LuIn3C3 in P63/mmc by PET-OMat-S (machine-learned potential) (remark: without LO-TO splitting) -> highest-frequency Γ mode without LO–TO splitting 574 cm⁻¹
Ag2CuIn2 in C2/m by PET-OMat-S (machine-learned potential) (remark: without LO-TO splitting) -> highest-frequency Γ mode without LO–TO splitting 143 cm⁻¹
beta-BBO (BaB2O4), -2% uniaxial strain parallel to [0001] by DFT (PBEsol) (remark: without LO-TO splitting) -> highest-frequency Γ mode without LO–TO splitting 1520 cm⁻¹
WRu3IrSi5 in P4mm by DFT (PBEsol) (remark: without LO-TO splitting) -> highest-frequency Γ mode without LO–TO splitting 451 cm⁻¹
Cu4P2O9 in Pnma, cell parameters taken from Ni4P2O9 by DFT (r2SCAN) (remark: without LO-TO splitting) -> highest-frequency Γ mode without LO–TO splitting 1150 cm⁻¹
NaBBr4 in Cmcm by DFT (PBEsol) (remark: without LO-TO splitting) -> highest-frequency Γ mode without LO–TO splitting 596 cm⁻¹
HgSnZn2Te4 in C2/m by MACE-MPA-0 (machine-learned potential) (remark: without LO-TO splitting) -> highest-frequency Γ mode without LO–TO splitting 121 cm⁻¹
Rh4Ni in R-3m by PET-OMat-S (machine-learned potential) (remark: without LO-TO splitting) -> highest-frequency Γ mode without LO–TO splitting 253 cm⁻¹
Lu3TiSn2N2 in P3m1 by PET-OMat-S (machine-learned potential) (remark: without LO-TO splitting) -> highest-frequency Γ mode without LO–TO splitting 445 cm⁻¹
Ga7AlP2Sb6 in R3m by PET-MAD-S 1.6 (machine-learned potential) (remark: without LO-TO splitting) -> highest-frequency Γ mode without LO–TO splitting 430 cm⁻¹
NiAgCu2Al6 in P3m1 by PET-OMat-S (machine-learned potential) (remark: without LO-TO splitting) -> highest-frequency Γ mode without LO–TO splitting 353 cm⁻¹
CsCdZn3As3 in Pmm2 by DFT (PBEsol) (remark: without LO-TO splitting) -> highest-frequency Γ mode without LO–TO splitting 211 cm⁻¹
InSbSe2 in R-3m by DFT (PBEsol) (remark: without LO-TO splitting) -> highest-frequency Γ mode without LO–TO splitting 143 cm⁻¹
Hf5Pt3 in P4/mmm by PET-OMat-S (machine-learned potential) (remark: without LO-TO splitting) -> highest-frequency Γ mode without LO–TO splitting 159 cm⁻¹
Co2Cu5 in R-3m by PET-OMat-S (machine-learned potential) (remark: without LO-TO splitting) -> highest-frequency Γ mode without LO–TO splitting 294 cm⁻¹
LuScH2ClI3 in P3m1 by MACE-MPA-0+D3(BJ) (machine-learned potential) (remark: without LO-TO splitting) -> highest-frequency Γ mode without LO–TO splitting 1168 cm⁻¹
NiSi2 in Fm-3m by DFT-LDA (remark: without LO-TO splitting) -> highest-frequency Γ mode without LO–TO splitting 335 cm⁻¹
BiSb3P4Te4 in P1 by MACE-MPA-0+D3(BJ) (machine-learned potential) (remark: without LO-TO splitting) -> highest-frequency Γ mode without LO–TO splitting 336 cm⁻¹
PbCd3S2Se2 in R3m by PET-OMat-S (machine-learned potential) (remark: without LO-TO splitting) -> highest-frequency Γ mode without LO–TO splitting 247 cm⁻¹
ScCoTiSi2 in C2/m by PET-OMat-S (machine-learned potential) (remark: without LO-TO splitting) -> highest-frequency Γ mode without LO–TO splitting 435 cm⁻¹
ordered Hf0.5Ti0.5Br3 in Fm-3m by SevenNet-l3i5 (machine-learned potential) (remark: not the ground state; without LO-TO splitting) -> highest-frequency Γ mode without LO–TO splitting 213 cm⁻¹
C2H7ClN4O5 in P2_1/c, under 4 GPa by rVV10 (remark: without LO-TO splitting) -> highest-frequency Γ mode without LO–TO splitting 3535 cm⁻¹
ZnAl2SnN4 in I-42m by optPBE-vdW (remark: without LO-TO splitting) -> highest-frequency Γ mode without LO–TO splitting 649 cm⁻¹
L12 TiPd3 in Pm-3m, (111) biaxial strain, ε = +1.2% by DFT (r2SCAN) (remark: without LO-TO splitting) -> highest-frequency Γ mode without LO–TO splitting 212 cm⁻¹